First-principles data

- ordered Y4Sn0.5Ge2.5 (I-4): DFT (r2SCAN) electric field gradient V_zz at Sn 7.57 ×10²¹ V/m², EFG asymmetry parameter η at the Sn site 0.00
- Ta2Te (P4/nmm): r2SCAN+rVV10 electric field gradient V_zz at Te 5.12 ×10²¹ V/m², EFG asymmetry parameter η at the Te site 0.00
- TlAgZrTeSeS (P21/m): r2SCAN+rVV10 electric field gradient V_zz at Tl -3.52 ×10²¹ V/m², EFG asymmetry parameter η at the Tl site 0.80, electric field gradient V_zz at Ag 0.43 ×10²¹ V/m², EFG asymmetry parameter η at the Ag site 0.91, electric field gradient V_zz at Zr 3.41 ×10²¹ V/m², EFG asymmetry parameter η at the Zr site 0.93
- Hf2Nb3Si4 (P2_1/c): DFT (r2SCAN) electric field gradient V_zz at Hf 6.60 ×10²¹ V/m², EFG asymmetry parameter η at the Hf site 0.51, Hf quadrupolar coupling constant C_Q (absolute value) 538 MHz, highest nuclear quadrupole resonance frequency of hafnium 112 MHz
- Eu3AlVS7 (P6_3): DFT (r2SCAN) electric field gradient V_zz at Al -0.25 ×10²¹ V/m², EFG asymmetry parameter η at the Al site 0.00, Al quadrupolar coupling constant C_Q (absolute value) 0.893 MHz, highest nuclear quadrupole resonance frequency of aluminum 0.268 MHz, electric field gradient V_zz at V 1.61 ×10²¹ V/m², EFG asymmetry parameter η at the V site 0.00
- MgPtCu2 (I-4m2): DFT (r2SCAN) electric field gradient V_zz at Mg -0.64 ×10²¹ V/m², EFG asymmetry parameter η at the Mg site 0.00, Mg quadrupolar coupling constant C_Q (absolute value) 3.08 MHz, highest nuclear quadrupole resonance frequency of magnesium 0.924 MHz
- W3MoTe4Se4 (P3m1): r2SCAN+rVV10 electric field gradient V_zz at Mo -8.59 ×10²¹ V/m², EFG asymmetry parameter η at the Mo site 0.00, Mo quadrupolar coupling constant C_Q (absolute value) 4.57 MHz, highest nuclear quadrupole resonance frequency of molybdenum 1.37 MHz
- Y2CoIrSi4 (Amm2): DFT (r2SCAN) electric field gradient V_zz at Co 1.27 ×10²¹ V/m², EFG asymmetry parameter η at the Co site 0.94, Co quadrupolar coupling constant C_Q (absolute value) 12.9 MHz, highest nuclear quadrupole resonance frequency of cobalt 2.51 MHz
- NaY(CN2)2 (Pbcn): DFT (r2SCAN) electric field gradient V_zz at Na 0.43 ×10²¹ V/m², EFG asymmetry parameter η at the Na site 0.58, Na quadrupolar coupling constant C_Q (absolute value) 1.08 MHz, highest nuclear quadrupole resonance frequency of sodium 0.568 MHz, electric field gradient V_zz at Y 3.94 ×10²¹ V/m², EFG asymmetry parameter η at the Y site 0.35
- Pd4Au5Zn2 (P2/m): DFT (r2SCAN) electric field gradient V_zz at Zn 3.30 ×10²¹ V/m², EFG asymmetry parameter η at the Zn site 0.27, Zn quadrupolar coupling constant C_Q (absolute value) 9.74 MHz, highest nuclear quadrupole resonance frequency of zinc 2.88 MHz
- La2InGa2 (P4/mbm): DFT (r2SCAN) electric field gradient V_zz at La 6.53 ×10²¹ V/m², EFG asymmetry parameter η at the La site 0.69, La quadrupolar coupling constant C_Q (absolute value) 32.6 MHz, highest nuclear quadrupole resonance frequency of lanthanum 6.62 MHz, electric field gradient V_zz at In -6.17 ×10²¹ V/m², EFG asymmetry parameter η at the In site 0.00
- K3Sc2PaTe6 (C2/m): r2SCAN+rVV10 electric field gradient V_zz at Sc -0.39 ×10²¹ V/m², EFG asymmetry parameter η at the Sc site 0.22, Sc quadrupolar coupling constant C_Q (absolute value) 2.07 MHz, highest nuclear quadrupole resonance frequency of scandium 0.440 MHz
- La2CoGa7 (P-4m2): DFT (r2SCAN) electric field gradient V_zz at La -4.63 ×10²¹ V/m², EFG asymmetry parameter η at the La site 0.51, La quadrupolar coupling constant C_Q (absolute value) 23.1 MHz, highest nuclear quadrupole resonance frequency of lanthanum 4.81 MHz, electric field gradient V_zz at Co -5.73 ×10²¹ V/m², EFG asymmetry parameter η at the Co site 0.04
- SrNi(SO4)2 (R-3): r2SCAN+U electric field gradient V_zz at Sr 2.48 ×10²¹ V/m², EFG asymmetry parameter η at the Sr site 0.00, Sr quadrupolar coupling constant C_Q (absolute value) 18.3 MHz, highest nuclear quadrupole resonance frequency of strontium 3.05 MHz, electric field gradient V_zz at Ni -0.56 ×10²¹ V/m², EFG asymmetry parameter η at the Ni site 0.00
- K2TcO2F4 (C2/m): DFT (r2SCAN) electric field gradient V_zz at F 11.7 ×10²¹ V/m², EFG asymmetry parameter η at the F site 0.29
- Tc2Al (I4/mmm): DFT (r2SCAN) electric field gradient V_zz at Tc 0.61 ×10²¹ V/m², EFG asymmetry parameter η at the Tc site 0.00, Tc quadrupolar coupling constant C_Q (absolute value) 1.91 MHz, highest nuclear quadrupole resonance frequency of technetium 0.319 MHz, electric field gradient V_zz at Al -0.57 ×10²¹ V/m², EFG asymmetry parameter η at the Al site 0.00